Compound	System	Functional	Remark	Common logarithm of the fraction of sites occupied by the intact molecule at equilibrium at 250 °C, disregarding reactions
SiOCH, modeled as methylated amorphous SiO2 with 2.8 Si-CH3 and 1.4 OH per nm²	AsH3 adsorbed, supercell area 1.45 nm², p_gas = 10 Pa	transition-state theory on ωB97M-V//r²SCAN+rVV10	not checked against measurements; one patch of a glass that a learned potential made; the slab may have a lower form	-7.3